rVV10 run on MoW2S6 [Cm, No. 8], +2.4% isotropic strain within the (001) plane finished: energy difference ΔE with respect to the unstrained lattice = 8.590 meV atom⁻¹, avg. in-plane stress (+ = tension) = 2.898 GPa